First-principles data

compound & case & method & remark & ¹⁷O quadrupolar coupling constant CQ [MHz] & net spin within the atom's Voronoi cell [electrons] \\
\hline
θ-Al2O3 & H_i-Ga_Al pair, charge 0, spin 1/2, on the Al site with 4 O at a mean 1.77 Å, about C1 symmetry, nucleus: O with 3 Al at 1.77 to 1.88 Å, 2.22 Å from the atom with the most spin & r2SCAN on HSE06 geometries & this charge is never the stable one & 2.81 & 0.039 \\